YPSe (space group Pnma, no. 62) was studied in r2SCAN meta-GGA, where its ⟨V_Bader⟩(Y) equals 14.4 Å³, its ⟨V_Bader⟩(P) equals 21.2 Å³ and its ⟨V_Bader⟩(Se) equals 27.9 Å³.
Within r2SCAN meta-GGA, KY(SeO₄)₂ (space group C2/m, no. 12) is found to have a ⟨V_Bader⟩(K) of 21.2 Å³, a ⟨V_Bader⟩(Y) of 12.7 Å³, a ⟨V_Bader⟩(Se) of 8.5 Å³ and a ⟨V_Bader⟩(O) of 18.5 Å³.
La₃SnO (space group C2/m, no. 12) was studied in r2SCAN+rVV10, where its ⟨V_Bader⟩(La) equals 29.1 Å³, its ⟨V_Bader⟩(Sn) equals 44.5 Å³ and its ⟨V_Bader⟩(O) equals 13.7 Å³.
Ca₂SbF (space group Cmce, no. 64) was studied in r2SCAN+rVV10, where its ⟨V_Bader⟩(Ca) equals 14.4 Å³, its ⟨V_Bader⟩(Sb) equals 54.1 Å³ and its ⟨V_Bader⟩(F) equals 16.2 Å³.
Within r2SCAN meta-GGA, ScFe2Si2 (space group I4/mmm) is found to have a ⟨V_Bader⟩(Sc) of 10.9 Å³, a ⟨V_Bader⟩(Fe) of 12.9 Å³ and a ⟨V_Bader⟩(Si) of 17.6 Å³.
Ca2Zn3Ge (space group Fmmm) was studied in r2SCAN meta-GGA, where its ⟨V_Bader⟩(Ca) equals 14.1 Å³, its ⟨V_Bader⟩(Zn) equals 22.6 Å³ and its ⟨V_Bader⟩(Ge) equals 29.6 Å³.
RbBaTaSe₄ (space group P2₁/m, no. 11) was studied in r2SCAN+rVV10, where its ⟨V_Bader⟩(Rb) equals 29.2 Å³, its ⟨V_Bader⟩(Ba) equals 27.9 Å³, its ⟨V_Bader⟩(Ta) equals 15.9 Å³ and its ⟨V_Bader⟩(Se) equals 40.6 Å³.
Within r2SCAN meta-GGA, Ag6Au5Sb (space group Immm) is found to have a ⟨V_Bader⟩(Ag) of 16.3 Å³, a ⟨V_Bader⟩(Au) of 19.5 Å³ and a ⟨V_Bader⟩(Sb) of 20.8 Å³.
Within r2SCAN meta-GGA, Zr₃Rh₂IrZn₃ (space group P6̄2m, no. 189) is found to have a ⟨V_Bader⟩(Zr) of 14.0 Å³, a ⟨V_Bader⟩(Rh) of 22.3 Å³, a ⟨V_Bader⟩(Ir) of 22.2 Å³ and a ⟨V_Bader⟩(Zn) of 14.3 Å³.
BaMnPtO6 (space group P312) was studied in r2SCAN meta-GGA, where its ⟨V_Bader⟩(Ba) equals 25.5 Å³, its ⟨V_Bader⟩(Mn) equals 6.5 Å³, its ⟨V_Bader⟩(Pt) equals 11.7 Å³ and its ⟨V_Bader⟩(O) equals 14.3 Å³.
Within r2SCAN meta-GGA, antiperovskite Ni₃CdN is found to have a ⟨V_Bader⟩(Ni) of 10.7 Å³, a ⟨V_Bader⟩(Cd) of 15.5 Å³ and a ⟨V_Bader⟩(N) of 8.1 Å³.
Within r2SCAN meta-GGA, La₂Pt₆SnB (space group R3̄m, no. 166) is found to have a ⟨V_Bader⟩(La) of 20.9 Å³, a ⟨V_Bader⟩(Pt) of 21.5 Å³, a ⟨V_Bader⟩(Sn) of 18.2 Å³ and a ⟨V_Bader⟩(B) of 5.2 Å³.
Within r2SCAN meta-GGA, Ac₂BiHO (space group I4̄m2, no. 119) is found to have a ⟨V_Bader⟩(Ac) of 25.3 Å³, a ⟨V_Bader⟩(Bi) of 46.1 Å³, a ⟨V_Bader⟩(O) of 15.6 Å³ and a ⟨V_Bader⟩(H) of 9.9 Å³.
Within r2SCAN+rVV10, C₈H₁₂CdN₁₀O₂ (space group Cc, no. 9) is found to have a ⟨V_Bader⟩(Cd) of 15.2 Å³, a ⟨V_Bader⟩(C) of 7.5 Å³, a ⟨V_Bader⟩(O) of 17.5 Å³, a ⟨V_Bader⟩(N) of 13.4 Å³ and a ⟨V_Bader⟩(H) of 6.4 Å³.
Within r2SCAN+rVV10, Sn₂SbSe₃ (space group Immm, no. 71) is found to have a ⟨V_Bader⟩(Sn) of 23.9 Å³, a ⟨V_Bader⟩(Sb) of 25.4 Å³ and a ⟨V_Bader⟩(Se) of 28.7 Å³.
AgInGe₂O₆ (space group C2/c, no. 15) was studied in r2SCAN meta-GGA, where its ⟨V_Bader⟩(Ag) equals 17.0 Å³, its ⟨V_Bader⟩(In) equals 12.0 Å³, its ⟨V_Bader⟩(Ge) equals 8.1 Å³ and its ⟨V_Bader⟩(O) equals 14.2 Å³.